Calculated properties

Task: estimate the MS-PBEl result for MgHfZn11 intermetallic in P-1.
Answer: density of states N(E) averaged over approximately EF ± 0.4 eV 0.221 states/eV per atom

Q: What does PBEsol give for KRbLiHgF6 in F-43m?
A: The density of states N(E) averaged over approximately EF ± 0.4 eV is 0.452 states/eV per atom, the modulus of rigidity (Hill average) is 14.93 GPa, the Hill-averaged Young's modulus is 40.28 GPa, the largest normal-mode wavenumber at the simulation cell's Brillouin-zone center is 443.3 cm⁻¹ and the vL (polycrystal) is 3.587 km/s.

Task: estimate the r²SCAN result for Sr2Zn2In3Ga3 intermetallic in C2.
Answer: density of states N(E) averaged over approximately EF ± 0.4 eV 0.308 states/eV per atom and mixing energy relative to SrZnIn3 and SrZnGa3 in the I4mm structure 28.53 meV atom⁻¹

Q: What does HSE06 give for a neutral Ge_{Au} center (4-fold site) in lanthanum manganese gold germanide La2MnAu3Ge4 in P-4m2 (30-atom supercell)?
A: The density of states N(E) averaged over approximately EF ± 0.4 eV is 0.309 states/eV per atom, the spin polarization around the Fermi energy is -13.25 %, the total spin magnetic moment of the cell is 13.58 μB and the maximum spin magnetic moment on a single atom is 4.327 μB.

Q: What does HSE12s give for a Si_{Bi} center in Sc6MnBi2 intermetallic in P-62m (x_Si = 25%)?
A: The density of states N(E) averaged over approximately EF ± 0.4 eV is 0.337 states/eV per atom, the spin polarization around the Fermi energy is 26.78 %, the total spin magnetic moment of the cell is 2.369 μB and the maximum spin magnetic moment on a single atom is 4.318 μB.

Task: estimate the HSE06 result for a Na_{Li} center in lithium tungsten fluoride LiWF6 in Fm-3m (1 out of 4) (remark: doubtful: the average over energy may be far from the value at the Fermi level itself, and can even change the other way).
Answer: density of states N(E) averaged over approximately EF ± 0.4 eV 0.378 states/eV per atom

Q: What does HLE17 give for NiGe in P4/nmm?
A: The density of states N(E) averaged over approximately EF ± 0.4 eV is 0.360 states/eV per atom.

Task: estimate the r2SCAN+SOC result for an Y_{Pd} center in L12 PdCu3 (1 out of 8).
Answer: density of states N(E) averaged over approximately EF ± 0.4 eV 0.339 states/eV per atom

Task: estimate the r²SCAN result for Ga substituting for Zn (6-fold site) in Cu2ZnO4 in R3m (1 in 4).
Answer: density of states N(E) averaged over approximately EF ± 0.4 eV 0.734 states/eV per atom

Task: estimate the vdW-DF2 result for a Sn_{In} center in platinum indium phosphide Pt8In2P in Cmmm (1 out of 6).
Answer: density of states N(E) averaged over approximately EF ± 0.4 eV 0.419 states/eV per atom

Q: What does r²SCAN give for the manganese nickel nitride MnNiN2 in I-42d?
A: The density of states N(E) averaged over approximately EF ± 0.4 eV is 0.686 states/eV per atom.

Q: What does r²SCAN give for a neutral In_{i} center in Zr6RuIn intermetallic in R-3 (32-atom supercell)?
A: The density of states N(E) averaged over approximately EF ± 0.4 eV is 0.929 states/eV per atom.

Q: What does r2SCAN+rVV10 give for Ni3AuSn2Bi intermetallic in P1?
A: The density of states N(E) averaged over approximately EF ± 0.4 eV is 0.491 states/eV per atom.

Q: What does HSE06 give for a neutral Ga_{Ge} center in lanthanum gallium germanide La3Ga3Ge in Imm2 (35-atom supercell)?
A: The density of states N(E) averaged over approximately EF ± 0.4 eV is 0.563 states/eV per atom.

Q: What does r²SCAN give for InGa3N2Sb2 in C2?
A: The density of states N(E) averaged over approximately EF ± 0.4 eV is 0.115 states/eV per atom.

Q: What does HSE06 give for a Si_{Nb} center in cubic perovskite BaNbO3 in Pm-3m (1 out of 7)?
A: The density of states N(E) averaged over approximately EF ± 0.4 eV is 0.182 states/eV per atom.

Task: estimate the r²SCAN result for a Pd_{Ru} center in Ta3Ru intermetallic in Pm-3n (1 out of 8).
Answer: density of states N(E) averaged over approximately EF ± 0.4 eV 0.571 states/eV per atom

Task: estimate the PBEsol result for a neutral V_{C} center in Ti2TaC2N in P-3m1 (24-atom supercell).
Answer: density of states N(E) averaged over approximately EF ± 0.4 eV 0.351 states/eV per atom

Task: estimate the WC result for MnAu4Zn3 intermetallic in P4/mmm (remark: not the ground state).
Answer: density of states N(E) averaged over approximately EF ± 0.4 eV 0.322 states/eV per atom, spin polarization around the Fermi energy -17.73 % and maximum spin magnetic moment on a single atom 3.984 μB

Q: What does PBEsol give for Sr6NiPt in P312 (remark: doubtful: the average over energy may be far from the value at the Fermi level itself, and can even change the other way)?
A: The density of states N(E) averaged over approximately EF ± 0.4 eV is 0.632 states/eV per atom.

Q: What does r2SCAN+SOC give for W substituting for Sc (site 2 of 2) in Sc4C2Bi in R-3m (25% W)?
A: The density of states N(E) averaged over approximately EF ± 0.4 eV is 0.563 states/eV per atom.

Task: estimate the PBEsol result for a Nb_{Mo} center in vanadium molybdenum oxide VMoO5 in P4/n (1 out of 4).
Answer: density of states N(E) averaged over approximately EF ± 0.4 eV 0.252 states/eV per atom, total spin magnetic moment of the cell 0.000 μB and maximum spin magnetic moment on a single atom 0.000 μB

Task: estimate the HSE06 result for Rh3CoAl4 intermetallic in P4/mmm.
Answer: density of states N(E) averaged over approximately EF ± 0.4 eV 0.165 states/eV per atom, spin polarization around the Fermi energy 30.66 % and maximum spin magnetic moment on a single atom 1.368 μB

Q: What does optB88-vdW give for TaNb2Mo9 intermetallic in Immm?
A: The density of states N(E) averaged over approximately EF ± 0.4 eV is 0.541 states/eV per atom.

Q: What does r2SCAN+SOC give for Pt5Ag3 intermetallic in C2/m?
A: The density of states N(E) averaged over approximately EF ± 0.4 eV is 0.811 states/eV per atom.

Q: What does optB86b-vdW give for CaIr2Al9 intermetallic in P6/mmm?
A: The density of states N(E) averaged over approximately EF ± 0.4 eV is 0.204 states/eV per atom.

Task: estimate the PBEsol result for AgCu2Al4 intermetallic in R-3m.
Answer: density of states N(E) averaged over approximately EF ± 0.4 eV 0.296 states/eV per atom

Q: What does r²SCAN give for a neutral Ta vacancy (3-fold site) in Hf2Ta2C3 in R3m (28-atom cell) (remark: doubtful: the average over energy may be far from the value at the Fermi level itself, and can even change the other way)?
A: The density of states N(E) averaged over approximately EF ± 0.4 eV is 0.355 states/eV per atom.

Task: estimate the r2SCAN+SOC result for a Bi_{Sn} center in SnSbAs2 in R3m (1 out of 7).
Answer: density of states N(E) averaged over approximately EF ± 0.4 eV 0.375 states/eV per atom

Task: estimate the rev-vdW-DF2 result for SnWMoSe5S in Cm.
Answer: density of states N(E) averaged over approximately EF ± 0.4 eV 0.334 states/eV per atom and mixing energy relative to SnWMoS6 and SnWMoSe6 in the Cm structure -10.04 meV atom⁻¹

Q: What does r²SCAN give for a neutral V_{Zn} center (next to 2 Ag, 1 La and 11 Zn) in LaAg2Zn10 intermetallic in P-1 (26-atom supercell) (remark: doubtful)?
A: The density of states N(E) averaged over approximately EF ± 0.4 eV is 0.370 states/eV per atom.

Q: What does PBEsol give for the scandium titanium arsenide ScTi7As8 in Cm?
A: The density of states N(E) averaged over approximately EF ± 0.4 eV is 0.497 states/eV per atom and the mixing energy relative to ScAs and TiAs in the P63/mmc structure is 9.355 meV atom⁻¹.